- F-terminated Si(100)-(2×1), one F per dimer atom, etch step (*Si)2(*SiF)GeF + HF(g) → (*Si)(*SiF)GeF2 + *SiH (HF breaking the Ge-Si back bond; Ge in place of the reacting Si atom), surface unit cell of 1.18 nm²: RPBE//r2SCAN+rVV10 (remark: not checked against measurements) adsorption energy of the unreacted molecule (negative = exothermic) -0.13 eV, product energy with respect to the separated reactants 0.51 eV
- SiO2(101) surface (α-cristobalite) bearing 4.9 OH/nm² as single silanols, reaction O-Si(SiCl3)Cl2* + H → O-Si(SiCl3)Cl* + HCl (ligand's removal by a hydrogen atom; following O-H* + Si2Cl6 → O-Si(SiCl3)Cl2* + HCl; the grafted Si is bonded to one O of the surface; SiCl3 = trichlorosilyl), surface cell area 1.63 nm²: HSE06-D3(BJ)//r2SCAN+rVV10 (remark: not checked against measurements) precursor-state adsorption energy before reaction (negative = bound) -0.01 eV, ΔE_rxn from the separated reactants to the separated products 0.26 eV, pre-desorption reaction energy, from separated reactants to adsorbed products -0.11 eV, product desorption energy 0.37 eV